DFT results

[LDA] BaSrTe2 [P4/mmm]: formation energy from the elements = -1.75 eV per atom
[HSE06] Ca2In [Cmc21] (remark: doubtful: it includes the strain energy of another functional's geometry): formation energy from the elements = -0.28 eV per atom
[MACE-MPA-0 (machine-learned potential)] Ca2OsBiO6 [R-3]: formation energy from the elements = -2.00 eV per atom
[PBEsol] C2HfSi [P-4m2]: formation energy from the elements = 0.01 eV per atom
[HSE06] Ag3AlPd4 [I4/mmm]: formation energy from the elements = -0.43 eV per atom
[r²SCAN] AgCu7 [P-6m2]: formation energy from the elements = 0.29 eV per atom
[SevenNet-l3i5 (machine-learned potential)] Ag3La2O6Y [C2/m]: formation energy from the elements = -2.23 eV per atom
[SevenNet-l3i5 (machine-learned potential)] SmIn2O4Cl [P4/mmm]: formation energy from the elements = -1.87 eV per atom
[r2SCAN+rVV10] Cl3FMgTl2 [Immm] (remark: doubtful: it includes the strain energy of another functional's geometry): formation energy from the elements = -1.96 eV per atom
[r²SCAN] Cd3STe4Zn2 [R3m]: formation energy from the elements = -0.55 eV per atom
[PET-OMat-S (machine-learned potential)] Ni3PtS6 [R32]: formation energy from the elements = -0.27 eV per atom
[HSE06] Mg4Ag3Ge [R-3m] (remark: doubtful: it includes the strain energy of another functional's geometry): formation energy from the elements = -0.18 eV per atom